According to HISS, a Ga interstitial in GaP (spin magnetic moments of 0 and 1 μB in charge states +3 and +2, respectively) (remark: such values missed their lab check) has a classical (Franck-Condon) emission energy for radiative electron capture at charge +3 of 1.93 eV, a Franck-Condon photoionization energy for electron release from charge +2 of 2.24 eV, a vertical emission energy for radiative hole capture at charge state +2 of 0.30 eV and a vertical optical transition energy for hole ionization at q = +3 of 0.61 eV.

According to HISS, a C atom occupying an Al lattice site in α-Al2O3 [R-3c] (spin magnetic moments of 1 and 0 μB in charge states +2 and +1, respectively) (remark: such values missed their lab check) has a classical (Franck-Condon) emission energy for radiative electron capture at charge +2 of 6.61 eV and a vertical optical transition energy for hole ionization at q = +2 of 2.83 eV.

At the HISS level, a Ge atom occupying a La lattice site in hexagonal La2O3 [P-3m1] (spin magnetic moments of 1 and 0 μB in charge states -2 and -3, respectively) (remark: one charge is never the lowest (negative U); it has rearranged away from the named sites; the host also self-traps holes; such values missed their lab check) shows a vertical emission energy for radiative hole capture at charge state -3 of 3.85 eV and a vertical optical transition energy for hole ionization at q = -2 of 5.80 eV.

According to HISS, the complex formed by a C atom occupying an O lattice site and the Li interstitial in α-quartz SiO2 (spin magnetic moments of 0 and 1 μB in charge states +3 and +2, respectively) (remark: the same atoms are lower as another defect; one charge is never the lowest (negative U); the pair isn't bound at some charges; an unsure charge correction; such values missed their lab check) has a classical (Franck-Condon) emission energy for radiative electron capture at charge +3 of 5.36 eV, a Franck-Condon photoionization energy for electron release from charge +2 of 8.49 eV, a vertical emission energy for radiative hole capture at charge state +2 of 0.48 eV and a vertical optical transition energy for hole ionization at q = +3 of 3.61 eV.

According to r²SCAN, a Mo atom occupying a Zn lattice site in ZnO (spin magnetic moments of 0 and 1 μB in charge states +4 and +3, respectively) (remark: an unsure charge correction; one charge would lose its carrier to a band; such energies were too low in their lab check) has a classical (Franck-Condon) emission energy for radiative electron capture at charge +4 of 0.57 eV and a vertical optical transition energy for hole ionization at q = +4 of 0.68 eV.

According to HISS, an As atom occupying an O lattice site in m-ZrO2 (3-coordinate O site, mean O–Zr bond length 2.09 Å, spin-only moments 0 μB (charge +1) and 1 μB (charge 0), charge +1 in a higher-lying local minimum) (remark: it has rearranged away from the named sites; a lower electronic state was found; one charge is never the lowest (negative U); the host also self-traps holes; such values missed their lab check) has a vertical emission energy for radiative hole capture at charge state 0 of 2.39 eV and a vertical optical transition energy for hole ionization at q = +1 of 5.95 eV.

According to HSE06, a Ti atom occupying a Hf lattice site in zircon-type HfSiO4 (spin magnetic moments of 0 and 1 μB in charge states 0 and -1, respectively) (remark: such energies were too low in their lab check) has a classical (Franck-Condon) emission energy for radiative electron capture at charge 0 of 2.49 eV, a Franck-Condon photoionization energy for electron release from charge -1 of 4.41 eV, a vertical emission energy for radiative hole capture at charge state -1 of 2.84 eV and a vertical optical transition energy for hole ionization at q = 0 of 4.75 eV.

At the DD-r2SCAN level, the complex formed by a Sr atom occupying a Hf lattice site and the Li interstitial in m-HfO2 (spin magnetic moments of 0 and 1 μB in charge states +1 and 0, respectively) (remark: one charge is never the lowest (negative U); such values missed their lab check) shows a classical (Franck-Condon) emission energy for radiative electron capture at charge +1 of 0.50 eV.

At the r²SCAN level, a Sb atom occupying a N lattice site in AlN (spin magnetic moments of 2 and 1 μB in charge states +2 and +1, respectively) (remark: the spin is unsure; such energies were too low in their lab check) shows a classical (Franck-Condon) emission energy for radiative electron capture at charge +2 of 3.33 eV, a Franck-Condon photoionization energy for electron release from charge +1 of 4.56 eV, a vertical emission energy for radiative hole capture at charge state +1 of 0.35 eV and a vertical optical transition energy for hole ionization at q = +2 of 1.57 eV.

At the HISS level, the complex formed by a Si atom occupying a Ga lattice site and the H interstitial in GaN (spin magnetic moments of 1 and 0 μB in charge states +1 and 0, respectively) (remark: one charge is never the lowest (negative U); the pair isn't bound at some charges; such values missed their lab check) shows a classical (Franck-Condon) emission energy for radiative electron capture at charge +1 of 0.92 eV, a Franck-Condon photoionization energy for electron release from charge 0 of 3.67 eV, a vertical emission energy for radiative hole capture at charge state 0 of 0.39 eV and a vertical optical transition energy for hole ionization at q = +1 of 3.14 eV.

According to HSE06, a Bi atom occupying an In lattice site in InP (spin magnetic moments of 1 and 0 μB in charge states +1 and 0, respectively) (remark: such energies were too low in their lab check) has a classical (Franck-Condon) emission energy for radiative electron capture at charge +1 of 0.45 eV, a Franck-Condon photoionization energy for electron release from charge 0 of 0.75 eV, a vertical emission energy for radiative hole capture at charge state 0 of 0.60 eV and a vertical optical transition energy for hole ionization at q = +1 of 0.90 eV.

At the r²SCAN level, a Ti atom occupying an Y lattice site in cubic Y2O3 (6-fold O-coordinated Y site, mean distance 2.28 Å, total magnetic moment 0 μB for q = +1 and 1 μB for q = 0) (remark: the host also self-traps holes; such energies were too low in their lab check) shows a vertical emission energy for radiative hole capture at charge state 0 of 2.13 eV and a vertical optical transition energy for hole ionization at q = +1 of 4.36 eV.

According to HSE06, an Au atom occupying a Ga lattice site in beta-Ga2O3 [C2/m] (6-fold O-coordinated Ga site, mean distance 2.00 Å, total magnetic moment 1 μB for q = +1 and 0 μB for q = 0) (remark: such energies were too low in their lab check) has a classical (Franck-Condon) emission energy for radiative electron capture at charge +1 of 1.00 eV and a Franck-Condon photoionization energy for electron release from charge 0 of 3.32 eV.

At the HISS level, Zn on Si's site in zinc-blende SiGe [F-43m] (an ordered alloy, net spin 1 μB at charge -1 and 0 μB at charge -2) (remark: such values missed their lab check) shows a classical (Franck-Condon) emission energy for radiative electron capture at charge -1 of 0.62 eV and a vertical optical transition energy for hole ionization at q = -1 of 0.73 eV.

At the DD-r2SCAN level, the As–vacancy pair (E center) in Ge (spin magnetic moments of 0 and 1 μB in charge states -1 and -2, respectively) (remark: the spin is unsure; depends on the cell's size; such values missed their lab check) shows a classical (Franck-Condon) emission energy for radiative electron capture at charge -1 of 0.31 eV, a Franck-Condon photoionization energy for electron release from charge -2 of 0.37 eV, a vertical emission energy for radiative hole capture at charge state -2 of 0.34 eV and a vertical optical transition energy for hole ionization at q = -1 of 0.40 eV.

At the HISS level, S on O's site in rutile SnO2 [P42/mnm] (net spin 1 μB at charge +1 and 0 μB at charge 0) (remark: one charge is never the lowest (negative U); such values missed their lab check) shows a classical (Franck-Condon) emission energy for radiative electron capture at charge +1 of 1.44 eV, a Franck-Condon photoionization energy for electron release from charge 0 of 3.31 eV, a vertical emission energy for radiative hole capture at charge state 0 of 0.74 eV and a vertical optical transition energy for hole ionization at q = +1 of 2.61 eV.